| compound | symmetry | functional | remark | piezoelectric coefficient d11 [pC/N] | piezoelectric coefficient d12 [pC/N] | piezoelectric coefficient d13 [pC/N] | piezoelectric coefficient d15 [pC/N] | piezoelectric coefficient d24 [pC/N] | piezoelectric coefficient d26 [pC/N] |
|---|---|---|---|---|---|---|---|---|---|
| CrSO₄·3H₂O | Cc | r2SCAN+U and HSE06 | signs depend on the cell's orientation | -1.4 | 3.1 | -1.9 | -4.9 | -2.2 | -1.6 |